Sn<sub>5</sub>O<sub>10</sub>P<sub>2</sub> (space group P-1, no. 2) by r2SCAN => r2SCAN gap without the coupling 3.03 eV